r2SCAN run on Ga2RhSc3 (No. 123), point defect Sc(Rh)[0], cell size N_atoms = 24 finished: average outward displacement of the defect's nearest neighbors = 0.119 Å, displacement d_max of the most displaced host atom = 0.153 Å
PBEsol run on YScGa2N4 (P2/m), neutral F interstitial, 32-atom cell, from the pure elements finished: ΔEf = -0.73 eV
r2SCAN run on ReMoTiS6, point defect V(S)[0] (next to 2 Mo and 1 Ti) in a sheet, cell size N_atoms = 27 finished: average DOS within approximately ±0.4 eV of the Fermi level = 0.229 states/eV per atom
BEEF-vdW run on MgB7 (magnesium heptaboride) (No. 74), point defect Sn(B) (site 5 of 5), sublattice concentration 1/56 (remark: doubtful: it includes the strain energy of another functional's geometry) finished: ΔE_sub = 6.68 eV
r2SCAN run on Sn2Pt2NbSc (No. 31) finished: vt (polycrystal) = 2.549 km/s, θD^el = 308.1 K
PET-MAD-S 1.6 (machine-learned potential) run on Ga3AlNPAs2 (No. 8) finished: bulk elastic modulus = 87 GPa
PBEsol run on Ca7Ba2Se3Te6 (No. 8) (remark: doubtful) finished: CBM effective mass = 0.35 m0
PBEsol run on GaNiY2 (No. 123) finished: average DOS within approximately ±0.4 eV of the Fermi level = 0.636 states/eV per atom
PBEsol run on TiZrSr2O6(100) (No. 87), slab thickness = 5.6 Å finished: EA = 1.85 eV
r2SCAN run on Bi2ZnLa6(10-10) (No. 189), slab thickness = 7.5 Å finished: ⟨dNN⟩ = 3.169 Å, z_max − z_min of the slab's atomic positions = 6.024 Å, minimum distance between any two atoms = 3.043 Å
r²SCAN+rVV10 run on Ti4Ni3PtGe4 (P-43m) finished: mixing enthalpy with respect to F-43m TiPtGe and F-43m TiNiGe = 19.08 meV atom⁻¹
MACE-MPA-0 (machine-learned potential) run on Al5Rh4Ta (No. 123) (remark: without LO-TO splitting) finished: ω_max(Γ) = 365 cm⁻¹